Compound & Space group & Case & Functional & Remark & Result \\
\hline
alpha-zirconium tetrafluoride & - & absolute temperature 600 K & DFT-r2SCAN & - & lattice thermal conductivity (a) 2.4 W/(m K); lattice thermal conductivity (b) 2.4 W/(m K); lattice thermal conductivity (c) 3.2 W/(m K) \\
monoclinic CrSbSe4 & C2/m & absolute temperature 300 K & r2SCAN+rVV10 & metallic, and in good metals electrons carry most of the heat; the lattice part leaves out scattering by electrons, so may be too high & lattice thermal conductivity (a) 2.4 W/(m K); lattice thermal conductivity (b) 17 W/(m K); lattice thermal conductivity (c) 15 W/(m K) \\
orthorhombic La2CuTiS5 & Cmc2_1 & absolute temperature 300 K & DFT-r2SCAN & - & lattice thermal conductivity (a) 4.2 W/(m K); lattice thermal conductivity (b) 2.0 W/(m K); lattice thermal conductivity (c) 2.6 W/(m K) \\
tetragonal AgAl5Se8 & P-42m & absolute temperature 300 K & r2SCAN+rVV10 & - & lattice thermal conductivity (a) 3.6 W/(m K); lattice thermal conductivity (b) 3.6 W/(m K); lattice thermal conductivity (c) 0.77 W/(m K) \\
CsEr6CI12 & R-3 & at 600 K & r2SCAN+rVV10 & - & lattice thermal conductivity (a) 0.28 W/(m K); lattice thermal conductivity (b) 0.28 W/(m K); lattice thermal conductivity (c) 0.34 W/(m K) \\
monoclinic Sr2ZnPN & P2_1/m & absolute temperature 300 K & DFT-r2SCAN & - & lattice thermal conductivity 4.4 W/(m K); isotopically pure lattice thermal conductivity 4.5 W/(m K); lattice thermal conductivity in 100 nm grains 3.0 W/(m K); lattice thermal diffusivity 2.6 mm²/s; isochoric heat capacity 1.73 MJ/(m³ K); heat capacity weighted anharmonic linewidth percent of frequency 1.6 \\
orthorhombic K2Ni3S4 & Fddd & absolute temperature 300 K & DFT-r2SCAN & - & lattice thermal conductivity 2.3 W/(m K); isotopically pure lattice thermal conductivity 2.3 W/(m K); lattice thermal conductivity in 100 nm grains 2.0 W/(m K); lattice thermal diffusivity 1.3 mm²/s; isochoric heat capacity 1.80 MJ/(m³ K); heat capacity weighted anharmonic linewidth percent of frequency 1.7 \\
CdGeN2 & Pna21 & at 300 K & DFT-r2SCAN & - & lattice thermal conductivity 26 W/(m K); isotopically pure lattice thermal conductivity 27 W/(m K); lattice thermal conductivity in 100 nm grains 6.9 W/(m K); lattice thermal diffusivity 11 mm²/s; isochoric heat capacity 2.33 MJ/(m³ K); heat capacity weighted anharmonic linewidth percent of frequency 0.74 \\
TlPrMo2O8 & P4/nnc & at 300 K & DFT-r2SCAN & - & lattice thermal conductivity 1.1 W/(m K); isotopically pure lattice thermal conductivity 1.2 W/(m K); lattice thermal conductivity in 100 nm grains 1.1 W/(m K); lattice thermal diffusivity 0.57 mm²/s; isochoric heat capacity 2.00 MJ/(m³ K); heat capacity weighted anharmonic linewidth percent of frequency 4.3 \\
triclinic Li3BP2O8 & P-1 & absolute temperature 600 K & DFT-r2SCAN & - & lattice thermal conductivity 2.3 W/(m K); isotopically pure lattice thermal conductivity 2.3 W/(m K); lattice thermal conductivity in 100 nm grains 2.2 W/(m K); lattice thermal diffusivity 0.65 mm²/s; isochoric heat capacity 3.51 MJ/(m³ K); heat capacity weighted anharmonic linewidth percent of frequency 7.7 \\
hexagonal tungsten diselenide & P6_3mc & absolute temperature 600 K & r2SCAN+rVV10 & - & lattice thermal conductivity (a) 27 W/(m K); lattice thermal conductivity (b) 27 W/(m K); lattice thermal conductivity (c) 0.76 W/(m K) \\
Cs2LiVS4 & Fddd & at 300 K & r2SCAN+rVV10 & - & lattice thermal conductivity (a) 0.87 W/(m K); lattice thermal conductivity (b) 0.40 W/(m K); lattice thermal conductivity (c) 0.43 W/(m K) \\
CaCd2P2 & P-3m1 & at 300 K & DFT-r2SCAN & - & lattice thermal conductivity (a) 3.8 W/(m K); lattice thermal conductivity (b) 3.8 W/(m K); lattice thermal conductivity (c) 2.9 W/(m K) \\
tetragonal ZnGaAlTe4 & I-4 & absolute temperature 600 K & r2SCAN+rVV10 & - & lattice thermal conductivity 2.6 W/(m K); isotopically pure lattice thermal conductivity 2.7 W/(m K); lattice thermal conductivity in 100 nm grains 1.7 W/(m K); lattice thermal diffusivity 1.9 mm²/s; isochoric heat capacity 1.35 MJ/(m³ K); heat capacity weighted anharmonic linewidth percent of frequency 2.3 \\
orthorhombic CuGeON & Pmc2_1 & absolute temperature 300 K & DFT-r2SCAN & - & lattice thermal conductivity (a) 28 W/(m K); lattice thermal conductivity (b) 22 W/(m K); lattice thermal conductivity (c) 24 W/(m K) \\
Gd4Si3S12 & R3c & at 300 K & DFT-r2SCAN & - & lattice thermal conductivity 0.60 W/(m K); isotopically pure lattice thermal conductivity 0.60 W/(m K); lattice thermal conductivity in 100 nm grains 0.54 W/(m K); lattice thermal diffusivity 0.36 mm²/s; isochoric heat capacity 1.69 MJ/(m³ K); heat capacity weighted anharmonic linewidth percent of frequency 3.2 \\